Simulation summary

crystal, symmetry, method, result
Sr2UO5 (strontium uranium oxide), P2_1/c, r²SCAN, n-type DOS effective mass 25 m₀; N_C (300 K) 3.1e+21 cm⁻³; spacing of the two lowest CBs 0.00 eV; m_h 6.8 m₀; DOS effective mass m*_DOS (holes) 11 m₀; effective density of states in the valence band at 300 K 9.6e+20 cm⁻³
intermetallic CaLaCu2, Amm2, r²SCAN, average Bader volume of Ca 15.8 Å3; average Bader volume of La 27.3 Å3; average Bader volume of Cu 27.1 Å3
C30H20Cd3N14S12, P-1, r2SCAN+rVV10, elastic stiffness C24 -3.2 GPa; elastic stiffness C25 -0.3 GPa; elastic stiffness C26 2.3 GPa; elastic stiffness C34 3.0 GPa; elastic stiffness C35 -1.2 GPa; elastic stiffness C36 -1.5 GPa
C2H9N9O, P-1, r2SCAN+SOC, VB spin splitting 0.00 meV; valence-band linear Rashba/Dresselhaus spin-splitting coefficient 0.00 eV Å; conduction-band spin splitting 0.00 meV; spin-splitting parameter α of the conduction band 0.00 eV Å